Calculated properties

Crystal	Space group	Case	Theory	Volume per atom [Å^3/atom]
Ga2NSb	Pmc2_1	at p = 4 GPa	r2SCAN meta-GGA	18.0
AgBr6LiTe	R3	-	r2SCAN+rVV10	28.3
Mg2CuAlSe4	I-42m	-	DFT (PBEsol)	23.6
stannite CdCu2SnTe4	-	uniaxially strained by +2.25% along [100]	GAM	33.6
AuBaGeSr	R3m	-	r2SCAN+SOC	38.2
Cs2GaO4Sc	P2/m	-	MACE-MPA-0 (machine-learned potential)	16.0
BGaTa2	Cm	-	DFT (PBEsol)	14.7
Ba2HfP4Rh2Ti	C222	-	DFT (PBEsol)	20.6